We ran rev-vdW-DF2 on a pseudomorphic Ru overlayer on single-layer WS2 (remark: the same calculation in r2SCAN+rVV10 missed its lab check on wetting) and found that its energy per atom to add monolayer 1 from the unstrained bulk metal (negative if it wets) is 2.79 eV, its energy per atom to add monolayer 2 from the unstrained bulk metal is 0.84 eV, its energy per atom to add monolayer 3 from the unstrained bulk metal is 0.67 eV, its change in surface energy from the first monolayer, against the bulk metal is 5.12 J/m² and its binding energy per atom of the first monolayer against free atoms (positive if bound) is 4.37 eV.
When Ni(tmeda)Cl2 + AlCl2 → Ni(tmeda)Cl + AlCl3 with each species adsorbed on Al/Ni-terminated NiAl(110) (tmeda: tetramethylethylenediamine) is calculated with harmonic transition-state theory on rev-vdW-DF2 (remark: this method missed its lab check on barriers; the saddle is only one stage's, and another may be higher; DFT didn't follow the whole path), the log10 of the backward rate constant in s⁻¹ (300 °C, per site at unit coverages) is 0.3.
When the reaction Hf-O + NH3 → Hf-NH2 + H-O of one molecule with one Hf-O bond in amorphous HfO2 (at one 3.55 Å bond picked for a low transition state, with the attacked Hf bonded to 6 O, and the leaving O to 3 Hf at angles of 85°, 95° and 126° to the bond) is calculated with r2SCAN on r2SCAN+rVV10 geometries (remark: barely checked against measurements; a learned potential made the glass; other bonds change too; probably about 0.2 eV too low, to judge by coupled cluster on molecules; the search is unsure in glasses with a metal; the attacked bond doesn't fully break; counted from a lower form of the glass), the transition-state energy (relative to the free gas and the empty glass) is 0.98 eV.
We ran rev-vdW-DF2 on atomic Br adlayer on Mo(321) (1.11 nm² cell) and found that its mean formation energy per adsorbate (8.1 per nm², against Br2(g)) is -2.61 eV, its mean formation energy per adsorbate (9.0 per nm², against Br2(g)) is -2.43 eV and its mean formation energy per adsorbate (10.8 per nm², against Br2(g)) is -2.18 eV.